Simulation summary

sX-LDA gives orthorhombic CdAlInO4 (space group Imma, No. 74) (remark: doubtful: it includes the strain energy of another functional's geometry) a ΔH_mix relative to CdIn2O4 (Fd-3m) and CdAl2O4 (Fd-3m) of 41.55 meV per atom.